Computed values

Within r2SCAN, Nb2MoRu [P4/mmm] is found to have an elastic constant C13 of 138.2 GPa, an elastic constant C33 of 431.9 GPa, an elastic constant C44 of 78.11 GPa, a Drude plasma energy (mean over directions) of 4.475 eV, a Drude plasma energy (in the basal plane) of 4.524 eV and a Drude plasma energy (along c) of 4.373 eV.

Within vdW-DF-C09, AlPSe4 [I-4] is found to have an elastic constant C13 of 28.11 GPa, an elastic constant C33 of 42.05 GPa, an elastic constant C44 of 30.05 GPa, a Poisson's ratio (Hill average) of 0.263, a longitudinal speed of sound in a polycrystal of 3.564 km/s and a transverse speed of sound in a polycrystal of 2.023 km/s.